Within rev-vdW-DF2, interstitial N in the Ir(100) subsurface (1.7 N nm⁻², minimum-energy subsurface site no deeper than 2.15 Å) (remark: the real surface reconstructs, unlike this one) is found to have a frozen-host frequency of the lowest-lying of the three vibrational modes of the nitrogen atom of 424 cm⁻¹, a median of the three nitrogen vibration frequencies in the rigid-lattice approximation of 605 cm⁻¹ and a largest of the three nitrogen vibration frequencies in the rigid-lattice approximation of 658 cm⁻¹.